First-principles data

Mn3CuZn4 [Cmmm] was studied in WC, where its net magnetic moment equals 1.06 μB per atom.
Within HSEsol, ScInN2 [R-3m] is found to have a calculated smallest direct gap of 3.428 eV.
SrPbSn2O6 [I-42m] (-1% strain applied along the [001] axis) was studied in GGA-PBE, where its energy relative to the unstrained cell equals 0.834 meV/atom and its uniaxial stress, positive in tension equals -2.016 GPa.
Within r2SCAN+rVV10, WSSe [R3m] (remark: doubtful: it includes the strain energy of another functional's geometry) is found to have a formation energy of -0.77 eV per atom.